Computed values

## NaAgPbSnCl6 (space group R3)
LDA results
remark: doubtful: it includes the strain energy of another functional's geometry
energy of mixing ΔE_mix (reference states: Na2PbSnCl6 and Ag2PbSnCl6, both in space group R3): 3.963 meV atom⁻¹